DFT results

HgCuPt$_{2}$ in Fm$\bar{3}$m, No. 225
functional: LDA
DOS near E$_{F}$ (about ±0.2 eV): 0.259 states/eV per atom
⟨v$_{F}$⟩: 7.666 10⁵ m/s